First-principles data

## AlMg2AgTe4 (I-42m), at p = 1.5 GPa
r²SCAN results
volume: 31 A^3/atom

## Cu3Pd4 (R3)
SevenNet-0 (machine-learned potential) results
shear modulus (VRH average): 31.43 GPa
Hill Young's modulus E_H: 88.40 GPa
elastic stiffness constant C11: 217.1 GPa
elastic stiffness constant C12: 131.8 GPa
elastic stiffness constant C13: 122.4 GPa
elastic stiffness constant C33: 227.9 GPa

## MgSe (P21/m), at p = 1.5 GPa
LDA results
volume: 22 A^3/atom

## HfZr2S6 (C2/m)
rVV10 results
enthalpy of formation: -1.7 eV/atom

## MnRh2Al3 (P4/mmm), +0.75% biaxial strain in the (001) plane
optB88-vdW results
electronic density of states near the Fermi level (within about 0.2 eV): 0.367 states/eV per atom
spin polarization P close to the Fermi level: -2.05 %
max. atomic spin moment m_s: 2.269 μB

## Mo3RhAl4 (Cmmm)
GGA-PBEsol results
lowest zone-center optical phonon frequency (negative if imaginary): -76.71 cm⁻¹

## BiSbTe2S (P2/m)
r2SCAN+D3(BJ) results
mean nearest-neighbour (NN) distance of bismuth for a coordination number of 6: 2.997 Å
mean nearest-neighbour (NN) distance of antimony for a coordination number of 6: 2.962 Å

## PdKRbBrCl3 (Pm)
PET-MAD-S 1.6 (machine-learned potential) results
enthalpy of formation: -1.6 eV/atom

## GaZn3AlSe6 (R3m)
TPSS results
remark: doubtful: it includes the strain energy of another functional's geometry
enthalpy of formation: -0.6 eV/atom

## SrCsCO3F (P-6m2)
r²SCAN results
remark: doubtful
directional harmonic mean hole mass ⟨1/m_h*⟩⁻¹: 2.117 m_0

## AlTl2KF6 (Fm-3m)
r²SCAN results
directional harmonic mean hole mass ⟨1/m_h*⟩⁻¹: 1.180 m_0

## K2BiOF5 (I4mm)
r²SCAN results
m_e*: 0.99 m_0

## ReMo2S5Te (Cm)
r2SCAN-L results
electronic density of states near the Fermi level (within about 0.4 eV): 0.337 states/eV per atom

## ZnCaPH (R-3m)
GGA-PBEsol results
bulk modulus B: 67 GPa

## MgHfF6 (Fm-3m)
LDA results
volume: 15 A^3/atom

## V5Pt3 (P-4m2)
r2SCAN-L results
calculated band gap: 0.0 eV